{"formula": "clean Cu(111) single-crystal surface", "case": "ordered monolayer of the thiol C11H22S (R-SH → RS* + ½ H2, R = undec-10-enyl), coverage 5.21 molecules nm⁻², 2 per surface cell", "xc": "BEEF-vdW on rev-vdW-DF2 geometries", "remark": "this kind of calculation missed its lab check; without the metal adatoms that real thiolates bind; such changes were mostly too negative", "work function shift ΔΦ on coating [eV]": -0.94}
{"formula": "α-quartz SiO2(0001) with a geminal silanol density of 9.7 × 10^14 OH/cm²", "case": "etch step (*O)SiF3 + H2O(g) → *OH + SiF3(OH)(g) (H2O breaking the last Si-O back bond; once the site has reacted with 1 HF), A = 1.44 nm² per surface cell", "xc": "RPBE//r2SCAN+rVV10", "remark": "r2SCAN+rVV10 missed its lab check on barriers", "activation energy from the adsorbed state [eV]": 1.25, "ETS relative to the separated reactants [eV]": 1.56, "reverse barrier from the adsorbed products [eV]": 2.06, "effective activation energy Ea,eff (largest uphill climb from any state to a later one, desorption included) [eV]": 1.56}
{"formula": "CH2CH on Ru(10-11)", "xc": "RPBE//rev-vdW-DF2", "remark": "the same calculation in rev-vdW-DF2 missed its lab check", "reaction energy of formation from gaseous CH4 and gaseous H2 [eV]": 1.94}
{"formula": "the second transition state in the aqueous oxidation of the Si-H bond of Si(OH)2F-H by H2O2", "case": "3 further explicit waters, etchant at 1 mol/L, multistep oxidation; at this point: H-O forms, Si-H breaks, O-O breaks and 2 H transfers", "xc": "ωB97M-V/SMD//B3LYP-D4", "WBI of the Si–H bond to the leaving group": 0.61, "charge of the central Si in Knizia's intrinsic atomic orbital scheme [e]": 1.74, "IAO charge on the leaving H [e]": -0.17}
{"formula": "hexagonal Zr6CoAs2", "sg": "P-62m, No. 189", "case": "r2SCAN-optimized geometry", "xc": "r²SCAN", "a-axis ρ₀λ figure of merit in the constant-mean-free-path approximation [×10⁻¹⁶ Ω m²]": 33.8, "resistivity–mean free path product for transport along c, constant-λ approximation [×10⁻¹⁶ Ω m²]": 7.42, "ρ·λ (constant-MFP model, with ρ taken as 3/Tr σ) [×10⁻¹⁶ Ω m²]": 15.5}
{"formula": "vapor-phase CuCl(NH2) splitting into neutral CuCl and NH2 fragments", "xc": "PBE0-D3(BJ)//ωB97X-D3(BJ)", "remark": "not checked against measurements; the double hybrid and the other functionals disagree", "bond strength (BDE, 0 K) [eV]": 2.42}
{"formula": "the reaction cyclo[CCHCHCHCHCH]* → cyclo[CCCHCHCHCH]* + H* on Mo(110)", "xc": "harmonic transition-state theory on r2SCAN+rVV10//rev-vdW-DF2", "remark": "the same calculation in rev-vdW-DF2 missed its lab check on barriers", "log10 kf(200 °C) in s⁻¹": 5.2, "log10 kf(300 °C) in s⁻¹": 6.7, "log10 kf(400 °C) in s⁻¹": 7.7, "log10 of the reverse rate constant in s⁻¹ at 300 °C, per site at unit coverages": 1.8}
{"formula": "dual cation-doped m-Hf0.5Zr0.5O2 (P21/c) with Al on 3.12% and Y on 3.12% of cation sites and charge-compensating vacancies on 1.56% of O sites", "case": "cell and ions relaxed to zero stress, single Hf15Zr15AlYO63 SQS cell", "xc": "r2SCAN+rVV10", "average AIM (Bader) charge of Al [e]": 2.59, "average AIM (Bader) charge of Hf [e]": 2.72, "average AIM (Bader) charge of Zr [e]": 2.68, "average AIM (Bader) charge of Y [e]": 2.24, "average AIM (Bader) charge of O [e]": -1.36}
{"formula": "gaseous Zr(MeCp)(OMe)", "case": "name: methoxo(methylcyclopentadienyl)zirconium", "xc": "PBE0-D3(BJ)//ωB97X-D3(BJ)", "remark": "the singlet is spin-contaminated, so the true gap is probably about twice this", "singlet–triplet splitting ΔEST (singlet minus triplet, no ZPE) [eV]": 0.15}
{"formula": "vacancy-compensated Sc-doped ZrO2 in the antipolar Pbca structure, 6.25% Sc on cation sites, 1.56% V_O on O sites", "case": "+1% biaxial strain relative to the polar phase's (111) plane, lowest-energy orientation for this phase, one Zr30Sc2O63 SQS cell", "xc": "HSE06 on r2SCAN+rVV10 geometries", "remark": "not checked against measurements", "energy relative to the polar o-phase (Pca2_1) film [meV per formula unit]": 0.0}
{"formula": "SiMe2(NMe2)2 adsorbed on hydroxylated monoclinic ZrO2(-111), with 4.5 bridging OH per nm²", "case": "molecular adsorption, coverage 0.75 nm⁻²", "xc": "r2SCAN+rVV10", "remark": "not checked against measurements; a bond of the surface opens", "energy of adsorption, negative when adsorption is favorable [eV]": -1.37}
{"formula": "the gas-phase ligand exchange HfF4 + SiH2Cl2 → HfClF3 + SiH2ClF", "xc": "transition-state theory with Eckart tunneling on ωB97M-V//ωB97X-D3(BJ)", "remark": "not checked against measurements", "log10(k∞/k_coll) at 100 °C": -8.4, "log10(k∞/k_coll) at 200 °C": -7.7, "log10(k∞/k_coll) at 300 °C": -7.2, "log10(k∞/k_coll) at 400 °C": -6.8}
{"formula": "NiAl (CsCl prototype), Σ3 (112)[1-10] symmetric tilt grain boundary, S on Ni site", "case": "most compressed Ni substitutional site, solute coverage 1/0.80 nm⁻²", "xc": "r²SCAN", "remark": "not checked against measurements", "E_seg relative to a substitutional site in bulk NiAl (negative if bound) [eV]": 0.21}
{"formula": "OH-covered wurtzite CoO(0001) (5.7 bridging OH/nm²) as a model for the native oxide on Co", "case": "reaction [C4H9S]* + MoCl5 → Cl* + [C4H9S]MoCl4 at a full inhibitor layer of butanethiol (bound by BuSH + OH* → C4H9S* + H2O; 5.7 per nm²), less one molecule per cell,, slab cell with a surface area of 1.40 nm²", "xc": "rev-vdW-DF2//r2SCAN+rVV10", "remark": "not checked against measurements; other bonds change too; this method nearly closes the oxide's gap", "ΔE, separated reactants → separated products [eV]": 0.04}
{"formula": "clean Ge(001)-2x1", "case": "reaction P (second layer) + Ge (top layer) → P (top layer) + Ge (second layer) (direct exchange between the top two layers; the two bonded atoms swap places directly, with no adatom or vacancy to help), lateral cell area of 2.56 nm²", "xc": "transition-state theory on rev-vdW-DF2//r2SCAN+rVV10", "remark": "not checked against measurements; its electronic state is in doubt", "log10(k/s⁻¹) from an intermediate at 300 °C": 1.9, "log10(k/s⁻¹) from an intermediate at 400 °C": 3.6, "log10(k/s⁻¹) from an intermediate at 500 °C": 4.9}
{"formula": "dissociative attachment process e + ZnHBr → H⁻ + ZnBr in the gas phase", "xc": "PBE0-D3(BJ)//ωB97X-D3(BJ)", "remark": "not checked against measurements", "0 K thermochemical limit for the reaction [eV]": 2.60}